## reaction Ru(EtCp)(dmpd)* + O* → Ru(cyclo[C(CH2CH2)CHCHCHCH])(dmpd)* + OH* on Ru(10-11), dmpd: 2,4-dimethylpentadienyl
harmonic transition-state theory on optB88-vdW//rev-vdW-DF2 results
remark: the same calculation in rev-vdW-DF2 missed its lab check on barriers; an adsorbate's ring lies on the surface, and has nearly left its metal
log10 of the reverse reaction rate per site in s⁻¹ at unit coverages and 300 °C: -23.6

## clean Ag(111), ordered monolayer of the phosphonic acid C18H39O3P (R-PO(OH)2 → RPO3* + H2, R = octadecyl), grafting density 4.63 molecules/nm², 1 per simulation cell
rev-vdW-DF2 results
remark: this kind of calculation missed its lab check; such tilts were far too large
cant angle of the chains from the surface normal: 38 deg

## H_i defect in amorphous In-Al-Zn oxide, cation ratio In:Al:Zn = 3:1:2, EF at CBM, ½H2 as reference state, 154-atom structure no. 1
DD-PBE0 results
remark: a learned potential made the glass; the activation energy is too high, to judge by measurements on In-Ga-Zn oxides
combined formation (lowest) and long-range migration energy, E_f + Eb, in the +1 charge state: 0.65 eV

## clean Al(111), Cl atom (bonded to Ta, and to Al of the surface; Cl-Ta 2.50 Å, Cl-surface Al 2.32 Å; one of 2 alike) of intact adsorbed TaCl5, coverage = 0.91/nm2
PBEsol ΔSCF on r2SCAN+rVV10 geometries results
remark: not checked against measurements
ΔEB(Cl 2p3/2) + Φ(adsorbate-free surface), relative to the average over 5 Cl bonded to Ta in gaseous TaCl5: -2.75 eV

## amorphous SiO2 with 4.1 OH/nm², band of the bend of CH bonded to two C and Hf (mixed with the C-C stretch of CH bonded to two C and Hf; the 4th highest in wavenumber of 6 such; 2 modes per cell) at the reacting site before the step O-H* + (O)2Hf(C5H5)(NMe2)* → (O)3Hf(C5H5)* + HNMe2 (earlier: HfCp(NMe2)3 binds at O-H and loses NMe2 as HNMe2, then the grafted group loses NMe2 as HNMe2 to another O-H), simulation cell of 1.5 nm²
GGA-PBEsol results
remark: not checked against measurements; one small patch, and a learned potential made the glass; rough, from few k-points
per-cell infrared absorption intensity summed over x and y in the surface plane: 46 km/mol

## c-silicon, (S_Si + S_Si) complex, charge +1, spin 1/2, about D3d symmetry, nucleus: Si with 4 Si at 2.35 to 2.37 Å, 3.8 Å from the atom with the most spin, mean of 12 alike
r2SCAN on HSE06 geometries results
remark: probably depends on the cell's size; sensitive to the k-mesh; the isotropic part lacks core polarization
²⁹Si a_iso: -12.4 MHz
b(²⁹Si) (A∥ = a + 2b): -0.59 MHz

## clean AlAs(110), neutral N atom on As's site, 1.36 nm² cell
HSE06-D3(BJ)//r2SCAN+rVV10 results
remark: r2SCAN+rVV10 missed its lab check
segregation energy from the sixth atomic layer to the top atomic layer, negative if favourable: -0.56 eV
segregation energy, 6th atomic layer → 2nd atomic layer (negative = favourable): -0.40 eV
ΔE_seg(L6→L3), negative for favourable segregation: 0.09 eV
E_seg, 6th → 4th layer (negative if favorable): -0.05 eV

## aqueous-phase acidic hydrolysis of the silicon–nitrogen bond by H3O⁺ in silicon nitride modeled as the Si(NH2)2(OH)-NHSiH3 cluster, 2 additional explicit water molecules, 1 M etchant, associative mechanism
r2SCAN-D4/SMD//B3LYP-D4 results
remark: this method missed its lab check; probably overstates the barrier, as another protonated group would leave first; ωB97M-V's Si-N barriers are far below those from measured etch rates
ΔG‡ at 25 °C (maximum rise in G from the reactants or any prior minimum): 46.9 kJ mol⁻¹
log₁₀(k_TST/s⁻¹) per bond (25 °C, [etchant] = 1 M): 4.6

## gaseous Ga(acac), name: (acetylacetonato)gallium
G0W0@ωB97X-D3(BJ)//ωB97X-D3(BJ) results
remark: not checked against measurements
binding energy of occupied level 14, counted from the highest, with levels of like energy grouped: 18.2 eV
binding energy of occupied level 15, counted from the highest, with levels of like energy grouped: 19.4 eV
binding energy of occupied level 16, counted from the highest, with levels of like energy grouped: 22.8 eV
binding energy of occupied level 17, counted from the highest, with levels of like energy grouped: 24.3 eV
binding energy of occupied level 18, counted from the highest, with levels of like energy grouped: 24.9 eV
binding energy of occupied level 19, counted from the highest, with levels of like energy grouped: 25.1 eV

## diffusion of the interstitial N along the (112)[1-10] symmetric tilt grain boundary in C11b WSi2
GGA-PBEsol results
remark: not checked against measurements
migration activation energy Ea,m parallel to [1-10]: 0.95 eV
migration activation energy Ea,m parallel to [11-1]: 1.10 eV
migration barrier along the easiest direction, referenced to bulk: 0.10 eV
migration barrier in the easiest direction minus the bulk's, plus the segregation energy: -1.22 eV

## Mo at the coincidence interface of Cu(111) with bcc Ta(110), one solute atom per 0.78 nm², matched at 14:10 surface cells, rotated by 10.2°, Ta strained by 3.1% and -2.7%
RPBE results
remark: the same calculation in r2SCAN missed its lab check; an idealized interface, with no sites tried inside the Ta; the conductor would break within itself first
Δ(2γ_int) per solute atom in the Rice-Wang model, solute on the Cu fracture surface (negative = embrittling): 1.05 eV

## low-density amorphous InGaZnO4 (5.24 g/cm³), O atom (neighbours Zn at 1.87 Å (which has 3 O), Zn at 1.92 Å (4 O), Zn at 1.92 Å (4 O)), pristine structure from quench run 8, 1 eV line broadening, absolute energy scale set by the measured peak of ZnO
LAK with a full core hole on r2SCAN geometries results
remark: such values missed their lab check; a learned potential made the glass
O K-edge absorption onset at a cross section of 0.25 Mb: 531.06 eV
spectral centroid Ec of the oxygen K-edge absorption in the range 528 to 548 eV: 538.17 eV
photon energy of the 1st of 4 absorption maxima at the oxygen K edge: 532.4 eV
absorption peak position E_peak at the O K edge (peak 2 of 4): 534.1 eV
O K-edge absorption peak energy (3rd of 4 peaks): 539.0 eV
X-ray absorption peak energy Ep (O K edge, 4th of 4 peaks): 544.6 eV

## Fe substituting for Mo adjacent to V_Te in free-standing monolayer 2H-MoTe2
HSE results
remark: a hybrid suits the metal reservoir poorly; a lower bound, as the guest's own compounds aren't counted; not checked against measurements
energy of formation when neutral, molybdenum-rich, taking iron from its bcc crystal: 2.99 eV
energy of formation when neutral, tellurium-rich, taking iron from its bcc crystal: 2.49 eV

## wurtzite gallium nitride, (N_i + H_i) complex, total spin moment of 1 μB in the +1 charge state and 0 μB in the 0 charge state
DD-r2SCAN + one-dimensional multiphonon theory with HSE06 coupling results
remark: other routes probably dominate; depends on where the coupling is taken; such values missed their lab check badly, and real capture can be far faster
σn (direct multiphonon, 300 K, q = +1): 5.7e-18 cm²

## titanium diboride (#191), Mn_Ti
optB86b-vdW on r2SCAN geometries results
remark: not checked against measurements; may not be converged with the cell's size
dissolution energy of Mn with elemental bulk Mn and Ti as reference states: 3.12 eV

## pentatitanium trisilicide (#193), gallium diffusing by the vacancy mechanism, substitutional on the Ti site, paired with V_Ti
optB86b-vdW on r2SCAN geometries results
remark: not checked against measurements; an upper bound; activation energies built on it missed their lab check
energy barrier for migration parallel to [001]: 2.39 eV
upper bound on the migration barrier for three-dimensional diffusion: 2.80 eV
highest transition-state energy among the impurity hops, referenced to the ground-state impurity–vacancy complex: 0.74 eV